Calculated properties

formula  symmetry  theory  bulk modulus B0 [GPa]
NiPtIr6  P4/nmm, #129  SevenNet-0 (machine-learned potential)  307
Ga6NAs5  P3m1, #156  PET-OMat-S (machine-learned potential)  63
LiMgPtPb  F-43m, #216  hybrid DFT (HSE06)  79
Ge4RuP4  P1, #1  MACE-MPA-0+D3(BJ) (machine-learned potential)  114
NbGe7C8  P3m1, #156  PET-OMat-S (machine-learned potential)  163
MgCdZn4Te6  Cm, #8  MACE-MPA-0 (machine-learned potential)  42
ordered Sr0.25Ca0.75Au  P3m1, #156  DFT (PBEsol)  29
Sc6Zn4CdSi  Cmmm  PET-MAD-S 1.6 (machine-learned potential)  76